Calculated properties

| Formula | Space group | Case | Functional | Remark | Result |
|---|---|---|---|---|---|
| Mg2CdZnO4 | P-4m2 | neutral Zn vacancy, 32-atom cell | PBEsol+D3(BJ) | - | total magnetization of the cell 2 Bohr magnetons; largest local spin magnetic moment μ_spin 0.447 Bohr magnetons |
| BeSe | P4/nmm | Sb substituting for Se, 1 in 16 | r2SCAN+D4 | doubtful: it includes the strain energy of another functional's geometry | energy of substitution 3.41 eV |
| Au1 La4 Pt3 | Pmm2 | neutral Au_{Pt} (site 3 of 3), 32-atom host supercell | r2SCAN+SOC | - | density of states within about 0.4 eV of the Fermi energy 0.721 states/eV per atom |
| Co2 Ga1 Nb2 Sb1 | I-42d | - | PBEsol | without LO-TO splitting | highest-frequency Γ mode without LO–TO splitting 296 cm⁻¹ |
| In5GaP6 | Cm | neutral P vacancy (site 4 of 6), 36-atom cell, from the pure elements | MACE-MPA-0 (machine-learned potential) | - | E_f 2.15 eV |
| Ac1 Bi2 Li3 (11-20) surface | P-3m1 | t_film = 4.8 Å | r²SCAN | - | ionization energy 3.81 eV |
| Hf1 Nb1 Se1 Te3 | Pm | neutral Vac_{Nb}, relative to the pure elements, supercell of 24 atoms | HSE06+D3(BJ) | doubtful: it includes the strain energy of another functional's geometry | E_f 3.12 eV |
| Ge1 Hf1 | Fm-3m | - | LAK | - | density of states within about 0.4 eV of the Fermi energy 0.218 states/eV per atom |